DFT results

r2SCAN predicts that tetragonal Cr₄Ru (I4/m) (remark: without LO-TO splitting) has a highest optical phonon frequency at Γ of 314 cm⁻¹. HSE12s predicts that tetragonal CaIr₂SiGe (I4mm) (remark: without LO-TO splitting) has a highest optical phonon frequency at Γ of 413 cm⁻¹. HSE06 predicts that SnGeSe4 (C2) (-3% uniaxial strain along [100]) (remark: without LO-TO splitting) has a highest optical phonon frequency at Γ of 290 cm⁻¹. PBEsol predicts that orthorhombic NbMo₂Si₆ (C222) (remark: without LO-TO splitting) has a highest optical phonon frequency at Γ of 424 cm⁻¹.